Compound, Space group, Case, Functional, Result
silicon (Si), "Fd-3m, cubic", "ordered Sn-for-Si substitution (1 per 32 Si sites), neutral Si31Sn supercell, space group I-43m, (111)[11-2] shear, all other stress components relaxed", r²SCAN, strain along the plane normal under 21% shear 0.1 %; strain along the plane normal under 24.5% shear -0.1 %; strain along the plane normal under 28% shear -0.3 %; strain along the plane normal under 31.5% shear -0.6 %; strain along the plane normal under 35% shear -1.0 %; strain along the plane normal under 38.5% shear -1.5 %
gallium nitride (GaN), "P63mc, hexagonal", "ordered Al-for-Ga substitution (1 per 6 Ga sites), wurtzite phase, neutral Ga5AlN6 cell with P31m symmetry, sheared on the (10-10) plane in the [-12-10] direction, all other stresses relaxed to zero", r²SCAN, strain along the plane normal under 1.4% shear 0.0 %; strain along the plane normal under 3.5% shear 0.1 %; strain along the plane normal under 7% shear 0.4 %; strain along the plane normal under 10.5% shear 0.8 %; strain along the plane normal under 14% shear 1.3 %; strain along the plane normal under 17.5% shear 1.9 %